Q: What does PBEsol+DMFT give for a (100)-oriented slab of ZrCo2P2 (ca. 7 Å thick, in the ordered crystal's own setting)?
A: The long-time d-shell moment in the paramagnet (maximum over sites) is 0.187 μB, the largest unscreened (instantaneous) d-shell local moment is 1.371 μB and the quasi-particle mass in units of the bare band mass is 1.317.